We ran SevenNet-0 (machine-learned potential) on Sb3GaSeS3Te2 (space group Cm) (remark: doubtful: it includes the strain energy of another functional's geometry) and found that its energy of mixing from Sb3GaSe4Te2 and Sb3GaS4Te2 in the Cm structure is 8.465 meV/atom. We ran r²SCAN+D4 on Sb3GaSe2S2Te2 (space group Cm) (remark: doubtful: the cell and its end members may not have kept one structure) and found that its energy of mixing from Sb3GaSe4Te2 and Sb3GaS4Te2 in the Cm structure is 14.15 meV/atom.